Calculated properties

Task: estimate the r²SCAN result for lutetium niobate (#13).
Answer: stiffness matrix element C44 56.9 GPa, stiffness matrix element C55 56.7 GPa, stiffness matrix element C66 64.8 GPa, stiffness matrix element C15 21.5 GPa, stiffness matrix element C25 11.4 GPa and stiffness matrix element C35 1.0 GPa

Q: What does r²SCAN give for Ca1 Li1 Si2 (#62)?
A: The ħω_p is 2.88 eV, the root-mean-square Fermi velocity is 4.27 ×10⁵ m/s, the λ × ρ0 is 27.3 ×10⁻¹⁶ Ω m², the plasma frequency along the direction where it is lowest is 2.07 eV, the ħω_p (max) is 3.98 eV and the electrical resistivity times electron mean free path (ρ·λ) for transport along the best axis is 16.0 ×10⁻¹⁶ Ω m².